DFT results

According to r2SCAN, a (10-12)-oriented surface of hexagonal Ho5Tl4 [P63/mcm, #193] (remark: perhaps lowered by a distortion) has a surface energy σ of 1.0 J/m^2. According to r2SCAN, a (001)-oriented surface of monoclinic Ca2Fe2N3 [C2/m, #12] has a surface energy σ of 1.1 J/m^2. At the r2SCAN level, a (101)-oriented surface of triclinic Hf15TaC8N8 [P1, #1] shows a surface energy σ of 2.6 J/m^2. According to r²SCAN+rVV10, a (211)-oriented surface of tetragonal HgCd2 [I4/mmm, #139] has a surface energy σ of 0.7 J/m^2. According to r²SCAN+rVV10, a (001)-oriented surface of orthorhombic TlHo3Te2 [Immm, #71] has a surface energy σ of 0.9 J/m^2. At the r2SCAN level, a (100)-oriented surface of β-Ti3Au shows a surface energy σ of 2.1 J/m^2. At the r2SCAN level, a (112)-oriented surface of orthorhombic HfVIr [Cmcm, #63] shows a surface energy σ of 2.7 J/m^2. At the r2SCAN level, a (011)-oriented surface of triclinic Ca7Hg(O2)8 [P1, #1] shows a surface energy σ of 0.7 J/m^2. At the r2SCAN level, the (210) surface of Co4Rh [I4/m] shows a surface energy σ of 2.5 J/m^2. At the r2SCAN level, a (100)-oriented surface of orthorhombic Mg4ZnSe5 [Cmc21, #36] shows a surface energy σ of 0.4 J/m^2. According to r2SCAN, the (21-31) surface of Ti2NbO6 [P-31m] has a surface energy σ of 1.0 J/m^2. At the r2SCAN level, the (010) surface of TlP5 [Pmc21] shows a surface energy σ of 0.1 J/m^2. At the r2SCAN level, a (201)-oriented surface of cubic Ti6AuSn [Pm-3, #200] shows a surface energy σ of 2.0 J/m^2. According to r²SCAN+rVV10, a (110)-oriented surface of perovskite CaNbO3 has a surface energy σ of 1.6 J/m^2. According to r2SCAN, a (211)-oriented surface of cubic platinum digermanide (PtGe2) [Fm-3m, #225] has a surface energy σ of 0.8 J/m^2. According to r2SCAN, a (10-10)-oriented surface of hexagonal TaRhGa [P-62m, #189] has a surface energy σ of 2.2 J/m^2.